Calculated properties

Task: estimate the rev-vdW-DF2 result for H(ads) on Ir(211) predosed with F to 14.6 atoms per nm² (1.09 nm² cell) (remark: the layer has a lower arrangement that the search missed).
Answer: d_min(H–Ir), adsorbate H to surface Ir 1.73 angstrom